Simulation summary

Q: What does HSE06 on r²SCAN geometries give for an H atom (neighbours Zn at 1.56 Å (which has 2 O); nearest O at 2.84 and 3.00 Å) at an O vacancy with one H 2.6 Å away (charge -1; as H on metal; the missing O was bonded to 4 Zn; the metals nearest to the vacant site are Zn at 1.5 Å, Zn at 1.6 Å, Zn at 1.8 Å, Zn at 2.1 Å and Zn at 3.5 Å) in amorphous Ga-Zn oxide (Ga:Zn = 1:2) (remark: such values missed their lab check, which had only other elements; a learned potential made the glass; metals trap two of the electrons, and in HSE06 such forms are almost never as stable as charge +1)?
A: The quadrupolar coupling C_Q(²H) is 0.068 MHz and the electric field gradient asymmetry parameter is 0.01.

Q: What does HSE06 on r²SCAN geometries give for an H atom (neighbours Zn at 1.71 Å (which has 3 O), In at 1.86 Å (4 O); nearest O at 2.67 and 2.78 Å) at interstitial H (charge -1; as H on metal; nearest metals Zn at 1.7 Å, In at 1.8 Å, In at 2.6 Å, In at 3.3 Å and Ga at 3.7 Å) in a-In–Ga–Zn–O with cation ratio In:Ga:Zn = 3:2:1 (remark: such values missed their lab check, which had only other elements; a learned potential made the glass; usually not the lowest form at this charge)?
A: The quadrupolar coupling C_Q(²H) is 0.070 MHz and the electric field gradient asymmetry parameter is 0.29.